A 2D form of HfSeTe (two layers, turned 180°, Te over Te) was studied in GGA-PBE (remark: doubtful), where its E_vac − EF equals 4.82 eV. Bi2FeRuO6 (space group R3) (1 + 1 superlattice) was studied in HSE (remark: doubtful), where its magnetic moment per atom equals 0.40 μB/atom.